Calculations on MnAu3Ga (P21/m, #11) (alternating spin-up and spin-down (010) planes) with DFT (r2SCAN) (remark: doubtful: it includes the strain energy of another functional's geometry) yield an energy relative to the ferromagnetic start of 1.70 meV per Mn atom.
With r2SCAN+D3(BJ), we obtain for copper(III) fluoride (C2/m, #12) a volume of 11.9 Å³/atom.